DFT results

| Crystal | Symmetry | Theory | Result |
|---|---|---|---|
| C16H14CaO8 | C2/c | r2SCAN + spin-orbit coupling | energy separation of the spin-split valence bands 0.00 meV; spin-splitting parameter α of the valence band 0.00 eV Å; conduction-electron spin splitting 0.00 meV; linear spin-splitting coefficient of the conduction band 0.00 eV Å |
| Hf2Hg | I4/mmm | r2SCAN | ratio of absorption cross-section to particle volume for a small sphere suspended in water at wavelengths of 400 to 700 nm 10 μm²/μm³; ratio of absorption cross-section to particle volume for a small sphere suspended in water at wavelengths of 700 to 1350 nm 4.5 μm²/μm³ |